First-principles data

gaseous Cu(thd), name: (2,2,6,6-tetramethyl-3,5-heptanedionato)copper by G0W0@ωB97X-D3(BJ)//ωB97X-D3(BJ) (remark: not checked against measurements) => binding energy of occupied level 25 counted down from the HOMO, degenerate levels counted once 20.6 eV, binding energy of occupied level 26 counted down from the HOMO, degenerate levels counted once 22.2 eV, binding energy of occupied level 27 counted down from the HOMO, degenerate levels counted once 23.3 eV, binding energy of occupied level 28 counted down from the HOMO, degenerate levels counted once 25.6 eV, binding energy of occupied level 29 counted down from the HOMO, degenerate levels counted once 31.1 eV
gaseous Ni(OH)(iPr-amd), name: (N,N'-diisopropylacetamidinato)(hydroxo)nickel by G0W0@ωB97X-D3(BJ)//ωB97X-D3(BJ) (remark: not checked against measurements) => binding energy of occupied level 25 counted down from the HOMO, degenerate levels counted once 13.7 eV, binding energy of occupied level 26 counted down from the HOMO, degenerate levels counted once 13.7 eV, binding energy of occupied level 27 counted down from the HOMO, degenerate levels counted once 13.8 eV, binding energy of occupied level 28 counted down from the HOMO, degenerate levels counted once 13.9 eV, binding energy of occupied level 29 counted down from the HOMO, degenerate levels counted once 14.3 eV, binding energy of occupied level 30 counted down from the HOMO, degenerate levels counted once 14.4 eV
gaseous Ta(NtBu)(NEt2), name: (tert-butylimido)(diethylamido)tantalum by G0W0@ωB97X-D3(BJ)//ωB97X-D3(BJ) (remark: not checked against measurements) => binding energy of occupied level 25 counted down from the HOMO, degenerate levels counted once 27.7 eV